Simulation summary

rev-vdW-DF2 predicts that Ni(CH3NC(CH3)NCH2)(Me-amd) adsorbed on Al-terminated NiAl(100) (Me-amd: N,N'-dimethylacetamidinate) (remark: some starts fell apart, so it may be short-lived) has a maximum Ni-N bond length within the adsorbate of 2.19 Å.